DFT results

r²SCAN predicts that a Zn atom (neighbours O at 1.95, 1.95 and 2.08 Å; H at 1.61 Å; nearest metal Zn at 2.72 Å; 1.61 Å from the defect) at interstitial H (charge -1; as H on metal; nearest metals Zn at 1.6 Å, Zn at 1.6 Å, In at 2.9 Å, In at 2.9 Å and In at 3.2 Å) in amorphous indium zinc oxide with an atomic In:Zn ratio of 1:1 (remark: not checked against measurements; a learned potential made the glass; usually not the lowest form at this charge; includes a lasting rearrangement of the glass; without the cell's charged background, about 0.2 eV higher per unit of positive charge; with the core hole its sign may differ) has an initial-state chemical shift of the Zn 1s binding energy from its mean in the defect-free film of 0.44 eV and a Zn 1s binding energy shift in the initial-state approximation, relative to the same atom without the defect of 0.37 eV.
r²SCAN predicts that a Zn atom (bonded to 4 O; 2.21 Å from the defect) at an O vacancy (charge +2; the missing O was bonded to 2 Ga and 2 Zn; nearest metals Ga at 2.1 Å, Zn at 2.2 Å, Ga at 2.4 Å, Ga at 3.5 Å and Zn at 3.5 Å) in amorphous gallium zinc oxide with an atomic Ga:Zn ratio of 2:1 (remark: not checked against measurements; a learned potential made the glass; includes a lasting rearrangement of the glass; without the cell's charged background, about 0.2 eV higher per unit of positive charge; with the core hole its sign may differ) has an initial-state chemical shift of the Zn 1s binding energy from its mean in the defect-free film of 0.24 eV and a Zn 1s binding energy shift in the initial-state approximation, relative to the same atom without the defect of -0.34 eV.